Calculated properties

* LiPtH3 (Pm-3m): DFT-r2SCAN calculated density 7.87 g cm⁻³, energy relative to the most stable decomposition products 17 meV atom⁻¹, atomization energy per atom 3.22 eV atom⁻¹, electronic DOS g(E_F) 0.10 per eV per atom
* zinc-blende copper(I) chloride (F4̄3m, cubic): DFT-r2SCAN calculated density 4.28 g cm⁻³, energy relative to the most stable decomposition products 53 meV atom⁻¹, atomization energy per atom 3.15 eV atom⁻¹; vs experiment: density = 4.14 g/cm³ (cubic, 298 K), cohesive energy = 142.7 kcal/mol
* Bi₄Hg₃Sb₂ (P1̄, triclinic): r2SCAN+rVV10 calculated density 10.11 g cm⁻³, atomization energy per atom 1.95 eV atom⁻¹, electronic DOS g(E_F) 0.29 per eV per atom
* CoLa₂Si (P2₁/m, monoclinic): DFT-r2SCAN calculated density 5.99 g cm⁻³, energy relative to the most stable decomposition products 89 meV atom⁻¹, atomization energy per atom 4.71 eV atom⁻¹, electronic DOS g(E_F) 0.81 per eV per atom
* DyAgSn (P63mc): DFT-r2SCAN calculated density 9.14 g cm⁻³, energy relative to the most stable decomposition products -88 meV atom⁻¹, electronic DOS g(E_F) 0.12 per eV per atom
* NiYP₂ (Pnma, orthorhombic): DFT-r2SCAN calculated density 5.26 g cm⁻³, energy relative to the most stable decomposition products 102 meV atom⁻¹, atomization energy per atom 4.97 eV atom⁻¹, electronic DOS g(E_F) 0.73 per eV per atom
* HfZrO₄ (HZO) (P1̄, triclinic): r2SCAN+rVV10 calculated density 8.00 g cm⁻³, energy relative to the most stable decomposition products 1 meV atom⁻¹, atomization energy per atom 7.84 eV atom⁻¹
* Fe₂SmH₆ (P6/mmm, hexagonal): DFT-r2SCAN calculated density 6.08 g cm⁻³, energy relative to the most stable decomposition products -11 meV atom⁻¹, electronic DOS g(E_F) 0.12 per eV per atom
* Y₂SeS₂ (Pnma, orthorhombic): r2SCAN+rVV10 calculated density 4.75 g cm⁻³, energy relative to the most stable decomposition products 17 meV atom⁻¹, atomization energy per atom 5.84 eV atom⁻¹
* Ti5TaN6 (P63/mmc): DFT-r2SCAN calculated density 7.22 g cm⁻³, energy relative to the most stable decomposition products 12 meV atom⁻¹, atomization energy per atom 6.84 eV atom⁻¹, electronic DOS g(E_F) 0.45 per eV per atom
* A15 SnMo₃ (Pm3̄n, cubic): OFR2 calculated density 10.34 g cm⁻³, electronic DOS g(E_F) 0.57 per eV per atom
* Pd₃B (Pnma, orthorhombic): DFT-r2SCAN calculated density 10.78 g cm⁻³, energy relative to the most stable decomposition products -8 meV atom⁻¹, atomization energy per atom 4.89 eV atom⁻¹, electronic DOS g(E_F) 0.36 per eV per atom; vs experiment: density = 10.925 g/cm³ (X-ray)